{"formula": "CoLiRbBr4", "sg": "P21/m", "xc": "r2SCAN+U+rVV10", "cell volume per atom [Å³ per atom]": 29.8}
{"formula": "PdNi4Nb", "sg": "F-43m", "xc": "r²SCAN", "electric field gradient (EFG) Vzz at niobium nuclei [×10²¹ V/m²]": 0.00, "electric field gradient (EFG) Vzz at nickel nuclei [×10²¹ V/m²]": -0.90, "asymmetry parameter η of the Ni EFG tensor": 0.00, "Ni quadrupolar coupling constant CQ (absolute value) [MHz]": 3.52, "highest-frequency Ni NQR line [MHz]": 1.76, "electric field gradient (EFG) Vzz at palladium nuclei [×10²¹ V/m²]": 0.00}
{"formula": "FeSrP", "sg": "P4/nmm", "xc": "r2SCAN+rVV10", "elastic tensor component C11 [GPa]": 110, "elastic tensor component C12 [GPa]": 12.6, "elastic tensor component C13 [GPa]": 20.6, "elastic tensor component C33 [GPa]": 46.9, "elastic tensor component C44 [GPa]": 17.0, "elastic tensor component C66 [GPa]": 49.9}
{"formula": "PdY3Te2", "sg": "C2/m", "xc": "r2SCAN+rVV10", "400–700 nm absorption cross section per volume of a sphere in water in the small-particle limit [μm²/μm³]": 13, "700–1350 nm absorption cross section per volume of a sphere in water in the small-particle limit [μm²/μm³]": 15}